{"formula": "FER-SiO2 at T = 261 K, p = 6 bar", "xc": "PBE-D3(BJ)", "relative energy (quartz form = 0) [kJ/mol per T]": 10.3}